## Cu2CdSnSeTe3 (Cm), mercury at the copper position, 1 in 8
r2SCAN results
lattice constant a: 8.804 Å
b lattice parameter: 8.760 Å
lattice parameter c: 7.548 Å
mean dopant-site bond length (CN = 4): 2.802 Å
volume change per atom: 2.904 %

## PbFCl-type CaFCl, neutral vacant chlorine site, under +1.2% of biaxial strain in the (001) plane, 24-atom cell
PBEsol results
total spin magnetic moment of the cell: 1 Bohr magnetons
largest local spin magnetic moment μ_spin: 0.024 Bohr magnetons

## Pt5Al (C2/m), (110) surface plane, 10.9 Å film
HSE06 results
near-Fermi-level density of states (DOS, window half-width ≈ 0.2 eV): 0.581 states/eV per atom

## Sn4S3Se2Te3 (P3m1)
LDA results
near-Fermi-level density of states (DOS, window half-width ≈ 0.4 eV): 0.292 states/eV per atom

## HfPdZn4 (P6/mmm), Li substituting for Zn, 1 in 24
r2SCAN+D3(BJ)+SOC results
remark: doubtful: it includes the strain energy of another functional's geometry
substitution energy: 0.22 eV

## Cd2ZnWO6 (P21/c), (010) surface plane, 11.0 Å film
PBEsol results
valence band maximum below the vacuum level: 6.89 eV

## Pt2CuAl (P4/mmm), nickel at the aluminum position, 1 in 8
r2SCAN+rVV10 results
substitution energy: 2.49 eV

## Fe4Pt4Ni (I4/mmm), (110) surface plane, 11.4 Å film
EAM (force field) results
surface energy per unit area: 2.49 J/m^2